formula	space group	system	functional	remark	result
orthorhombic Cu3TaTe2S2	Cmm2	-	r2SCAN meta-GGA	-	largest eigenvalue of κ_lat (r2SCAN, phonon BTE, T = 300 K) 5.05 W/(m K)
tetragonal CdP2	I4_122	-	r²SCAN+rVV10	-	largest eigenvalue of κ_lat (r2SCAN, phonon BTE, T = 300 K) 7.60 W/(m K)
double perovskite Ca2ScNbO6	-	temperature: 300	r2SCAN meta-GGA	-	largest eigenvalue of κ_lat (r2SCAN, phonon BTE, T = 300 K) 5.18 W/(m K); average LTC at 300 K excluding isotope scattering, from r2SCAN Boltzmann transport calculations 4.88 W/(m K); r2SCAN BTE 4ph share of heat-carrying phonon scattering at T = 300 K 11.0 %; MFP below which phonons contribute 50% of κ_lat at 300 K (r²SCAN, BTE) 26.0 nm; κL along a at 300 K (BTE, r2SCAN) 4.80 W/(m K); component of the lattice thermal conductivity tensor along b at 300 K (DFT-r2SCAN, BTE) 4.64 W/(m K)
rhombohedral ZnAlSbTe	R3m	-	r2SCAN meta-GGA	-	largest eigenvalue of κ_lat (r2SCAN, phonon BTE, T = 300 K) 16.05 W/(m K); r2SCAN isotope effect P = (κ_pure − κ_nat)/κ_nat on the lattice thermal conductivity at 300 K 3.97 %
orthorhombic Mg3ZnS4	Pmn2_1	temperature: 300, grain: 20	r2SCAN meta-GGA	-	largest eigenvalue of κ_lat (r2SCAN, phonon BTE, T = 300 K) 14.45 W/(m K); average LTC at 300 K excluding isotope scattering, from r2SCAN Boltzmann transport calculations 14.47 W/(m K); r2SCAN BTE 4ph share of heat-carrying phonon scattering at T = 300 K 9.5 %; MFP below which phonons contribute 50% of κ_lat at 300 K (r²SCAN, BTE) 95.9 nm; κL along a at 300 K (BTE, r2SCAN) 14.24 W/(m K); component of the lattice thermal conductivity tensor along b at 300 K (DFT-r2SCAN, BTE) 12.77 W/(m K)
delafossite CuGaO2	-	-	r2SCAN meta-GGA	-	largest eigenvalue of κ_lat (r2SCAN, phonon BTE, T = 300 K) 42.98 W/(m K)
rhombohedral LiScS2	R-3m	-	r2SCAN meta-GGA	-	largest eigenvalue of κ_lat (r2SCAN, phonon BTE, T = 300 K) 6.84 W/(m K)
Ho3GaTe2	C2/m	temperature: 300	r²SCAN+rVV10	without scattering by electrons; metallic, and in good metals electrons carry most of the heat; the lattice part leaves out scattering by electrons, so may be too high	largest eigenvalue of κ_lat (r2SCAN, phonon BTE, T = 300 K) 10.25 W/(m K); average LTC at 300 K excluding isotope scattering, from r2SCAN Boltzmann transport calculations 9.54 W/(m K); κL along a at 300 K (BTE, r2SCAN) 10.19 W/(m K); component of the lattice thermal conductivity tensor along b at 300 K (DFT-r2SCAN, BTE) 8.78 W/(m K); c-axis lattice thermal conductivity at 300 K from the Boltzmann transport equation with r2SCAN 9.61 W/(m K)
triclinic La4In4O11	P1	-	r2SCAN meta-GGA	-	largest eigenvalue of κ_lat (r2SCAN, phonon BTE, T = 300 K) 2.07 W/(m K)
V8O	I4/mmm	temperature: 300	r2SCAN meta-GGA	without scattering by electrons; metallic, and in good metals electrons carry most of the heat; the lattice part leaves out scattering by electrons, so may be too high	largest eigenvalue of κ_lat (r2SCAN, phonon BTE, T = 300 K) 43.90 W/(m K); average LTC at 300 K excluding isotope scattering, from r2SCAN Boltzmann transport calculations 43.08 W/(m K); κL along a at 300 K (BTE, r2SCAN) 43.90 W/(m K); component of the lattice thermal conductivity tensor along b at 300 K (DFT-r2SCAN, BTE) 43.90 W/(m K); c-axis lattice thermal conductivity at 300 K from the Boltzmann transport equation with r2SCAN 41.35 W/(m K)
monoclinic Ca3Ga2N4	C2/c	-	r2SCAN meta-GGA	-	largest eigenvalue of κ_lat (r2SCAN, phonon BTE, T = 300 K) 5.70 W/(m K)
Ca2NdTaO6	Pc	-	r2SCAN meta-GGA	-	largest eigenvalue of κ_lat (r2SCAN, phonon BTE, T = 300 K) 1.91 W/(m K)
Sr2GaTaO6	I4/m	-	r2SCAN meta-GGA	-	largest eigenvalue of κ_lat (r2SCAN, phonon BTE, T = 300 K) 5.25 W/(m K)
tetragonal Cd2GeSe4	I-42m	-	r2SCAN meta-GGA	-	largest eigenvalue of κ_lat (r2SCAN, phonon BTE, T = 300 K) 3.69 W/(m K)
CdSiN2	Pna21	-	r²SCAN+rVV10	-	largest eigenvalue of κ_lat (r2SCAN, phonon BTE, T = 300 K) 29.79 W/(m K)
trigonal Mg2Ga2Se5	P-3m1	-	r²SCAN+rVV10	-	largest eigenvalue of κ_lat (r2SCAN, phonon BTE, T = 300 K) 7.49 W/(m K)
rhombohedral MgHgTe2	R3m	-	r2SCAN meta-GGA	-	largest eigenvalue of κ_lat (r2SCAN, phonon BTE, T = 300 K) 2.01 W/(m K)
Sr2SiO3Cl2	I4/m	-	r2SCAN meta-GGA	-	largest eigenvalue of κ_lat (r2SCAN, phonon BTE, T = 300 K) 1.08 W/(m K); r2SCAN isotope effect P = (κ_pure − κ_nat)/κ_nat on the lattice thermal conductivity at 300 K 0.6 %
delafossite YCuO2	R-3m	-	r2SCAN meta-GGA	-	largest eigenvalue of κ_lat (r2SCAN, phonon BTE, T = 300 K) 25.25 W/(m K); r2SCAN isotope effect P = (κ_pure − κ_nat)/κ_nat on the lattice thermal conductivity at 300 K 1.69 %
hexagonal AgScO2	P6_3/mmc	-	r2SCAN meta-GGA	-	largest eigenvalue of κ_lat (r2SCAN, phonon BTE, T = 300 K) 34.96 W/(m K)
chalcopyrite LiAlTe2	-	-	r2SCAN meta-GGA	-	largest eigenvalue of κ_lat (r2SCAN, phonon BTE, T = 300 K) 8.63 W/(m K)
tetragonal KMgAs	P4/nmm	-	r2SCAN meta-GGA	-	largest eigenvalue of κ_lat (r2SCAN, phonon BTE, T = 300 K) 5.79 W/(m K)
orthorhombic K2LiAlAs2	Ibam	-	r²SCAN+rVV10	-	largest eigenvalue of κ_lat (r2SCAN, phonon BTE, T = 300 K) 5.13 W/(m K)
rhombohedral In2S3	R-3c	-	r2SCAN meta-GGA	-	largest eigenvalue of κ_lat (r2SCAN, phonon BTE, T = 300 K) 4.41 W/(m K)